Compound  Symmetry  Method  Theoretical band gap [eV]
KNa2CuO2  I4mm  HSE  3.34
orthorhombic Lu<sub>2</sub>RaO<sub>4</sub>  Cmcm  HSE  4.43
Be2(BF4)F3  C2  evGW0  14.48
orthorhombic RuUB  Pnma  r²SCAN  0.00
orthorhombic ReCs<sub>3</sub>O<sub>5</sub>  Cmcm  HSE  4.12
orthorhombic Co<sub>3</sub>K<sub>2</sub>O<sub>5</sub>  Pmmn  r2SCAN+U  0.92
cubic SiF<sub>4</sub>  I-43m  HSE  10.31
LiYCl4  I41/a  r2SCANh  5.81
orthorhombic PtRbCsAs<sub>2</sub>  Cmcm  HSE  1.33
triclinic Li<sub>6</sub>Ge<sub>2</sub>O<sub>7</sub>  P-1  HSE  5.22
trigonal WTl<sub>2</sub>O<sub>4</sub>  P-3m1  HSE  4.19
RaBaBr4  I41/amd  HSE  5.62